- Li2Sm2Zn15 (space group R-3m), (10-11) surface, sites: 1: RPA, on RPBE's structures (remark: relaxed again to a volume 8% larger than its try's) RPA adsorption energy of H -0.36 eV
- (100)-oriented BRh3Zr surface (space group Pm-3m), sites: 1: RPA, on RPBE's structures RPA adsorption energy of H -0.54 eV